Simulation summary

Q: What does optPBE-vdW give for monoclinic magnesium silver indium telluride (MgAgInTe3) (Cm, #8)?
A: The incompressibility is 35 GPa.

Q: What does DFT (PBEsol) give for Ir3Te8 (R-3)?
A: The incompressibility is 79 GPa.

Task: estimate the B3LYP result for trigonal CdTiSeO6 (P312, #149).
Answer: incompressibility 126 GPa

Task: estimate the DFT (PBEsol) result for tetragonal cadmium mercury sulfide (CdHg2S3) (I-4m2, #119).
Answer: incompressibility 61 GPa